DFT-r2SCAN run on am-Ga2O3, O atom (bonded to 3 Ga; 2.65 Å from the defect) at an O vacancy holding one H (charge -1; as H on metal; the missing O was bonded to 3 Ga; nearest metals Ga at 1.9 Å, Ga at 1.9 Å, Ga at 2.0 Å, Ga at 2.6 Å and Ga at 3.2 Å) (remark: such values missed their lab check; a learned potential made the glass; metals trap two of the electrons) finished: C_Q(¹⁷O) = 3.80 MHz, EFG asymmetry parameter η = 0.25